r2SCAN gives copper chloride (CuCl) in Fm-3m, cubic an electron band mass of 0.28 mₑ. As measured, CuCl (cubic (Td), F-43m) has an electron mass of 0.4 m_e (single crystal). r2SCAN+rVV10 gives KNpS2 in R-3m an electron band mass of 0.44 mₑ. r2SCAN+U+rVV10 predicts that copper iron chloride (CuFe2Cl6) in Cc, monoclinic has an electron band mass of 43.00 mₑ. r2SCAN gives Sr4GeSi in R-3m, rhombohedral an electron band mass of 0.67 mₑ. r2SCAN gives FrGaHP3O10 in C2, monoclinic an electron band mass of 0.48 mₑ. r2SCAN+U+rVV10 predicts that cesium manganese iron bromide (CsMnFe2Br8) in Cm, monoclinic has an electron band mass of 7.00 mₑ. r2SCAN gives Bi2Cu(SeO3)4 in P21/c, monoclinic an electron band mass of 8.30 mₑ. r2SCAN+rVV10 gives TbYH2I4 in P-6m2 an electron band mass of 0.84 mₑ. r2SCAN gives Hf3SiO8 in I-42m an electron band mass of 1.80 mₑ. r2SCAN predicts that francium thallium fluoride (Fr2TlF5) in P4/mmm, tetragonal has an electron band mass of 0.83 mₑ. r2SCAN+rVV10 gives intermetallic Ba2CaBi2 in Ibam, orthorhombic an electron band mass of 0.37 mₑ. r2SCAN predicts that Cd2Sn3O8 in C2/m has an electron band mass of 0.25 mₑ.